With r2SCAN meta-GGA, we obtain for Pt2SeS (P-4m2) a ρ of 10.34 g/cm³, an energy above the convex hull of competing phases of 23 meV per atom and a cohesive energy (E_coh) of 4.66 eV/atom.
Calculations on Sr2RhH5 (P4/nmm) with GGA-PBE yield a computed VBM–CBM gap of 0.64 eV.
Calculations on SrCu2O3 (I4_1/amd, #141) with r²SCAN+rVV10 yield a total magnetic moment per atom of 0.00 Bohr magnetons per atom.
Calculations on Na2Fe2MoO5 (C2/m) with r²SCAN+U yield a maximum local moment m_max of 3.88 μB, a magnetisation μ_0M of 0.00 T and an energy gain of the FM state over the most stable alternative spin configuration of -63 meV per magnetic atom.
With GGA-PBE, we obtain for ScPd4In3 (P4/mmm, #123) (ISPIN = 1) a computed VBM–CBM gap of 0.00 eV.
With r2SCAN meta-GGA, we obtain for Cs2HgSnTe4 (I-42m, #121) an E_form of -0.73 eV/atom.
With GGA-PBE, we obtain for CaPt(CN)2 (Imma, #74) a computed smallest valence-to-conduction band separation at the same k-point of 0.35 eV.
Calculations on PbSeS12 (Cm, #8) with GGA-PBE yield a computed smallest valence-to-conduction band separation at the same k-point of 0.89 eV.